Calculated properties

Q: What does LAK with a full core hole on r2SCAN geometries give for the mean spectrum of 8 random O atoms in In-Ga-Zn oxide (amorphous, 1:2:1 metal atomic ratio) (pristine, quenched model 3, 1 eV broadening, energies calibrated against the measured ZnO peak) (remark: such values missed their lab check; a learned potential made the glass)?
A: The E_onset (O K-edge, σ = 0.25 Mb) is 532.18 eV, the E_centroid (O K-edge XAS, 528–548 eV) is 538.67 eV, the energy of the 1st of 2 peaks in the oxygen K-edge X-ray absorption spectrum is 534.3 eV and the O K-edge absorption peak energy (2nd of 2 peaks) is 538.0 eV.

Task: estimate the LAK with a full core hole on r2SCAN geometries result for an O atom (neighbours Ga at 1.84 Å (which has 4 O), In at 2.21 Å (6 O), In at 2.36 Å (5 O)) in amorphous In-Ga-Zn oxide (In:Ga:Zn = 5:1:6) (defect-free, quenched sample 3, 1 eV broadening, energy scale calibrated to ZnO's measured peak) (remark: such values missed their lab check; a learned potential made the glass).
Answer: E_onset (O K-edge, σ = 0.25 Mb) 531.48 eV, E_centroid (O K-edge XAS, 528–548 eV) 538.02 eV, energy of the 1st of 3 peaks in the oxygen K-edge X-ray absorption spectrum 532.8 eV, O K-edge absorption peak energy (2nd of 3 peaks) 537.0 eV and energy position of peak 3 of 3 in the O K-edge absorption spectrum 540.2 eV

Task: estimate the r2SCAN with a full core hole result for the mean spectrum of 8 random O atoms in amorphous InGaZnO4 cooled from the melt at 3 K/ps (pristine, quenched model 1, 1 eV broadening, energies calibrated against the measured ZnO peak) (remark: such values missed their lab check; a learned potential made the glass).
Answer: E_onset (O K-edge, σ = 0.25 Mb) 532.14 eV, E_centroid (O K-edge XAS, 528–548 eV) 538.50 eV and O K-edge absorption peak energy (single peak) 534.3 eV

Task: estimate the LAK with a full core hole on r2SCAN geometries result for an O atom (neighbours Zn at 2.08 Å (which has 4 O), In at 2.09 Å (6 O), In at 2.11 Å (5 O), In at 2.21 Å (6 O)) in In-Ga-Zn oxide (amorphous, 4:1:1 metal atomic ratio) (pristine, quenched model 3, 1 eV broadening, energies calibrated against the measured ZnO peak) (remark: such values missed their lab check; a learned potential made the glass).
Answer: E_onset (O K-edge, σ = 0.25 Mb) 531.89 eV, E_centroid (O K-edge XAS, 528–548 eV) 538.40 eV, energy of the 1st of 3 peaks in the oxygen K-edge X-ray absorption spectrum 533.4 eV, O K-edge absorption peak energy (2nd of 3 peaks) 536.8 eV and energy position of peak 3 of 3 in the O K-edge absorption spectrum 539.4 eV

Task: estimate the LAK with a full core hole on r2SCAN geometries result for an O atom (neighbours In at 2.13 Å (which has 5 O), In at 2.16 Å (5 O), Ga at 2.20 Å (5 O), In at 2.33 Å (5 O); 2.44 Å from the defect) at an O vacancy (charge +2; the missing O was bonded to 4 In; nearest metals In at 2.1 Å, In at 2.5 Å, In at 2.6 Å, In at 2.7 Å and Zn at 3.6 Å) in amorphous In-Ga-Zn oxide (In:Ga:Zn = 2:1:1) (1 eV broadening, energy scale calibrated to ZnO's measured peak) (remark: such values missed their lab check; a learned potential made the glass).
Answer: E_onset (O K-edge, σ = 0.25 Mb) 530.96 eV, E_centroid (O K-edge XAS, 528–548 eV) 538.17 eV, energy of the 1st of 3 peaks in the oxygen K-edge X-ray absorption spectrum 532.0 eV, O K-edge absorption peak energy (2nd of 3 peaks) 536.3 eV and energy position of peak 3 of 3 in the O K-edge absorption spectrum 540.3 eV

Q: What does r2SCAN with half a core hole give for an O atom (neighbours Ga at 1.79 Å (which has 4 O), Ga at 1.82 Å (4 O), Zn at 2.34 Å (5 O)) in In-Ga-Zn oxide (amorphous, 1:3:6 metal atomic ratio) (pristine, quenched model 2, 1 eV broadening, energies calibrated against the measured ZnO peak) (remark: such values missed their lab check; a learned potential made the glass)?
A: The E_onset (O K-edge, σ = 0.25 Mb) is 532.20 eV, the E_centroid (O K-edge XAS, 528–548 eV) is 539.01 eV, the energy of the 1st of 3 peaks in the oxygen K-edge X-ray absorption spectrum is 536.7 eV, the O K-edge absorption peak energy (2nd of 3 peaks) is 540.1 eV and the energy position of peak 3 of 3 in the O K-edge absorption spectrum is 545.1 eV.

Task: estimate the r2SCAN with a full core hole result for an O atom (neighbours Ga at 1.88 Å (which has 5 O), Zn at 1.99 Å (4 O), In at 2.09 Å (5 O)) in In-Ga-Zn oxide (amorphous, 2:1:2 metal atomic ratio) (pristine, quenched model 1, 1 eV broadening, energies calibrated against the measured ZnO peak) (remark: such values missed their lab check; a learned potential made the glass).
Answer: E_onset (O K-edge, σ = 0.25 Mb) 531.63 eV, E_centroid (O K-edge XAS, 528–548 eV) 538.41 eV, energy of the 1st of 3 peaks in the oxygen K-edge X-ray absorption spectrum 534.0 eV, O K-edge absorption peak energy (2nd of 3 peaks) 535.5 eV and energy position of peak 3 of 3 in the O K-edge absorption spectrum 542.8 eV

Q: What does r2SCAN with a full core hole give for an O atom (neighbours Zn at 1.89 Å (which has 4 O), Zn at 1.90 Å (4 O), Zn at 1.93 Å (4 O)) in amorphous In-Zn oxide (In:Zn = 1:3) (defect-free, quenched sample 3, 1 eV broadening, energy scale calibrated to ZnO's measured peak) (remark: such values missed their lab check; a learned potential made the glass)?
A: The E_onset (O K-edge, σ = 0.25 Mb) is 531.52 eV, the E_centroid (O K-edge XAS, 528–548 eV) is 538.47 eV, the energy of the 1st of 4 peaks in the oxygen K-edge X-ray absorption spectrum is 534.0 eV, the O K-edge absorption peak energy (2nd of 4 peaks) is 535.3 eV, the energy position of peak 3 of 4 in the O K-edge absorption spectrum is 542.2 eV and the X-ray absorption peak energy Ep (O K edge, 4th of 4 peaks) is 546.8 eV.

Q: What does r2SCAN with half a core hole give for an O atom (neighbours Ga at 1.89 Å (which has 4 O), Zn at 1.97 Å (4 O), Ga at 2.01 Å (5 O), In at 2.23 Å (5 O); 3.13 Å from the defect) at an O vacancy (charge +2; the missing O was bonded to 2 In and 1 Zn; nearest metals In at 2.2 Å, In at 2.5 Å, Zn at 2.7 Å, Ga at 3.4 Å and Ga at 3.5 Å) in amorphous In-Ga-Zn oxide (In:Ga:Zn = 1:3:2) (1 eV broadening, energy scale calibrated to ZnO's measured peak) (remark: such values missed their lab check; a learned potential made the glass; includes a lasting rearrangement of the glass)?
A: The E_onset (O K-edge, σ = 0.25 Mb) is 532.56 eV, the E_centroid (O K-edge XAS, 528–548 eV) is 539.03 eV, the energy of the 1st of 2 peaks in the oxygen K-edge X-ray absorption spectrum is 536.5 eV and the O K-edge absorption peak energy (2nd of 2 peaks) is 541.4 eV.

Task: estimate the r2SCAN with half a core hole result for an O atom (neighbours Ga at 1.82 Å (which has 4 O), In at 2.11 Å (5 O), Zn at 2.18 Å (4 O), In at 2.22 Å (6 O); 1.58 Å from the defect) at an O vacancy (charge +2; the missing O was bonded to 1 In, 2 Ga and 1 Zn; nearest metals Zn at 2.0 Å, In at 2.1 Å, Ga at 2.2 Å, Ga at 2.3 Å and In at 3.7 Å) in In-Ga-Zn oxide (amorphous, 3:1:2 metal atomic ratio) (broadening = 1 eV, energy calibrated to expt. ZnO peak) (remark: such values missed their lab check; a learned potential made the glass; includes a lasting rearrangement of the glass).
Answer: E_onset (O K-edge, σ = 0.25 Mb) 531.82 eV, E_centroid (O K-edge XAS, 528–548 eV) 539.06 eV, energy of the 1st of 2 peaks in the oxygen K-edge X-ray absorption spectrum 534.3 eV and O K-edge absorption peak energy (2nd of 2 peaks) 540.1 eV

Q: What does r2SCAN with half a core hole give for an O atom (neighbours Zn at 2.02 Å (which has 4 O), In at 2.15 Å (5 O), In at 2.15 Å (6 O), In at 2.17 Å (5 O)) in amorphous In-Ga-Zn oxide (In:Ga:Zn = 1:1:2) (defect-free, quenched sample 2, 1 eV broadening, energy scale calibrated to ZnO's measured peak) (remark: such values missed their lab check; a learned potential made the glass)?
A: The E_onset (O K-edge, σ = 0.25 Mb) is 531.63 eV, the E_centroid (O K-edge XAS, 528–548 eV) is 538.64 eV, the energy of the 1st of 4 peaks in the oxygen K-edge X-ray absorption spectrum is 533.6 eV, the O K-edge absorption peak energy (2nd of 4 peaks) is 536.8 eV, the energy position of peak 3 of 4 in the O K-edge absorption spectrum is 539.1 eV and the X-ray absorption peak energy Ep (O K edge, 4th of 4 peaks) is 546.5 eV.

Q: What does r2SCAN with half a core hole give for an O atom (neighbours Ga at 1.84 Å (which has 4 O), In at 2.11 Å (5 O), In at 2.16 Å (5 O)) in amorphous In-Ga-Zn oxide (In:Ga:Zn = 2:2:1) (defect-free, quenched sample 4, 1 eV broadening, energy scale calibrated to ZnO's measured peak) (remark: such values missed their lab check; a learned potential made the glass)?
A: The E_onset (O K-edge, σ = 0.25 Mb) is 531.68 eV, the E_centroid (O K-edge XAS, 528–548 eV) is 538.79 eV, the energy of the 1st of 2 peaks in the oxygen K-edge X-ray absorption spectrum is 534.6 eV and the O K-edge absorption peak energy (2nd of 2 peaks) is 537.0 eV.

Q: What does r2SCAN with half a core hole give for an O atom (neighbours Zn at 1.99 Å (which has 5 O), In at 2.16 Å (5 O), In at 2.18 Å (6 O), In at 2.28 Å (5 O)) in amorphous In-Ga-Zn oxide (In:Ga:Zn = 5:1:3) (defect-free, quenched sample 3, 1 eV broadening, energy scale calibrated to ZnO's measured peak) (remark: such values missed their lab check; a learned potential made the glass)?
A: The E_onset (O K-edge, σ = 0.25 Mb) is 531.34 eV, the E_centroid (O K-edge XAS, 528–548 eV) is 538.52 eV, the energy of the 1st of 4 peaks in the oxygen K-edge X-ray absorption spectrum is 532.7 eV, the O K-edge absorption peak energy (2nd of 4 peaks) is 535.0 eV, the energy position of peak 3 of 4 in the O K-edge absorption spectrum is 539.5 eV and the X-ray absorption peak energy Ep (O K edge, 4th of 4 peaks) is 547.0 eV.

Q: What does r2SCAN with a full core hole give for an O atom (neighbours Zn at 1.93 Å (which has 4 O), Zn at 1.94 Å (4 O), Zn at 1.97 Å (4 O), Zn at 2.08 Å (5 O)) in amorphous In-Ga-Zn oxide (In:Ga:Zn = 1:1:4) (defect-free, quenched sample 1, 1 eV broadening, energy scale calibrated to ZnO's measured peak) (remark: such values missed their lab check; a learned potential made the glass)?
A: The E_onset (O K-edge, σ = 0.25 Mb) is 532.27 eV, the E_centroid (O K-edge XAS, 528–548 eV) is 538.78 eV, the energy of the 1st of 4 peaks in the oxygen K-edge X-ray absorption spectrum is 534.0 eV, the O K-edge absorption peak energy (2nd of 4 peaks) is 535.4 eV, the energy position of peak 3 of 4 in the O K-edge absorption spectrum is 545.1 eV and the X-ray absorption peak energy Ep (O K edge, 4th of 4 peaks) is 547.1 eV.

Task: estimate the r2SCAN with half a core hole result for an O atom (neighbours In at 2.08 Å (which has 5 O), In at 2.08 Å (5 O), In at 2.30 Å (6 O)) in amorphous In2O3 (defect-free, quenched sample 3, 1 eV broadening, energy scale calibrated to ZnO's measured peak) (remark: such values missed their lab check; a learned potential made the glass).
Answer: E_onset (O K-edge, σ = 0.25 Mb) 530.36 eV, E_centroid (O K-edge XAS, 528–548 eV) 538.20 eV, energy of the 1st of 4 peaks in the oxygen K-edge X-ray absorption spectrum 532.7 eV, O K-edge absorption peak energy (2nd of 4 peaks) 537.1 eV, energy position of peak 3 of 4 in the O K-edge absorption spectrum 539.5 eV and X-ray absorption peak energy Ep (O K edge, 4th of 4 peaks) 541.3 eV

Task: estimate the r2SCAN with a full core hole result for the mean spectrum of 32 random O atoms in In-Ga-Zn oxide (amorphous, 3:1:1 metal atomic ratio) (undefected, smeared by 1 eV, with the energy correction that puts the ZnO peak at its measured position) (remark: such values missed their lab check; a learned potential made the glass).
Answer: E_onset (O K-edge, σ = 0.25 Mb) 531.71 eV, E_centroid (O K-edge XAS, 528–548 eV) 538.39 eV, energy of the 1st of 2 peaks in the oxygen K-edge X-ray absorption spectrum 533.7 eV and O K-edge absorption peak energy (2nd of 2 peaks) 537.5 eV